crystal & symmetry & method & Hill shear modulus [GPa] & VRH Young's modulus [GPa] & elastic stiffness c11 [GPa] & elastic stiffness c12 [GPa] & elastic stiffness c13 [GPa] & elastic stiffness c33 [GPa] \\
\hline
TaW6 & R-3 & PET-MAD-S 1.6 (machine-learned potential) & 115.3 & 294.6 & 374.8 & 140.5 & 146.6 & 367.5 \\